Formula & System & Theory & Remark & Width of a shear domain wall (Frenkel-Kontorova model) [nm] \\
\hline
an antiparallel bilayer of HfS2 sliding from AbC AcB to AbC BaC stacking & at -2% biaxial strain, sites lettered from the bottom, anions in capitals & optB86b-vdW & the same calculation in r2SCAN+rVV10 missed its lab check; sensitive to the choice of valence shells & 4.89 \\
parallel-oriented MoSe₂ bilayer during a lateral shift of its top layer from AbA BcB to AbA CaC stacking & ε_xx = ε_yy = +2%, atomic planes listed from the bottom, A/B/C for anions and a/b/c for cations & DFT (LDA) & the same calculation in r2SCAN+rVV10 missed its lab check & 3.15 \\
antiparallel bilayer PtS₂ sliding from AbC AcB to AbC BaC stacking & sites labeled bottom to top, uppercase for anions and lowercase for cations & rev-vdW-DF2 & the same calculation in r2SCAN+rVV10 missed its lab check; sensitive to the choice of valence shells & 2.97 \\
antiparallel bilayer SnS₂ sliding from AbC AcB to AbC BaC stacking & ε_xx = ε_yy = -2%, atomic planes listed from the bottom, A/B/C for anions and a/b/c for cations & r²SCAN+rVV10 & this method missed its lab check & 4.23 \\
a parallel bilayer of InSe sliding from AbbA BccB to AbbA CaaC stacking & sites lettered from the bottom, anions in capitals & r²SCAN+rVV10 & this method missed its lab check & 3.61 \\
R-type BN bilayer whose stacking order changes from Ab Bc to Ab Ca as one layer slides over the other & sites labeled bottom to top, uppercase for anions and lowercase for cations & r²SCAN+rVV10 & this method missed its lab check & 6.83 \\
R-stacked bilayer H-MoTe₂ along the AbA BcB → AbA CaC sliding path & 4 GPa out-of-plane compression, bottom-to-top site notation, anions capitalized & optB86b-vdW & the same calculation in r2SCAN+rVV10 missed its lab check; sensitive to the choice of valence shells & 2.01 \\
antiparallel bilayer SnSe₂ sliding from AbC AcB to AbC BaC stacking & ε_xx = ε_yy = -2%, atomic planes listed from the bottom, A/B/C for anions and a/b/c for cations & DFT (LDA) & the same calculation in r2SCAN+rVV10 missed its lab check & 3.01 \\
a parallel bilayer of MoS2 sliding from AbA BcB to AbA CaC stacking & under a vertical pressure of 0.5 GPa, sites lettered from the bottom, anions in capitals & DFT (LDA) & the same calculation in r2SCAN+rVV10 missed its lab check & 3.22 \\
bilayer α-In₂Se₃ with oppositely polarized layers (tetrahedral sides outward) sliding from AbBcA BaCcB into AbBcA CbAaC registry & ε_xx = ε_yy = +2%, atomic planes listed from the bottom, A/B/C for anions and a/b/c for cations & rev-vdW-DF2 & the same calculation in r2SCAN+rVV10 missed its lab check; sensitive to the choice of valence shells & 2.93 \\
parallel GaSe homobilayer undergoing a sliding-induced stacking transition from AbbA BccB to AbbA CaaC & sites labeled bottom to top, uppercase for anions and lowercase for cations & rev-vdW-DF2 & the same calculation in r2SCAN+rVV10 missed its lab check; sensitive to the choice of valence shells & 4.24 \\
parallel-oriented WSe₂ bilayer during a lateral shift of its top layer from AbA BcB to AbA CaC stacking & 4 GPa out-of-plane compression, bottom-to-top site notation, anions capitalized & DFT (LDA) & the same calculation in r2SCAN+rVV10 missed its lab check & 2.43 \\
antiparallel bilayer PtSe₂ sliding from AbC AcB to AbC BaC stacking & sites labeled bottom to top, uppercase for anions and lowercase for cations & r²SCAN+rVV10 & this method missed its lab check & 3.13 \\
antiparallel bilayer HfSe₂ sliding from AbC AcB to AbC BaC stacking & sites labeled bottom to top, uppercase for anions and lowercase for cations & rev-vdW-DF2 & the same calculation in r2SCAN+rVV10 missed its lab check; sensitive to the choice of valence shells & 4.45 \\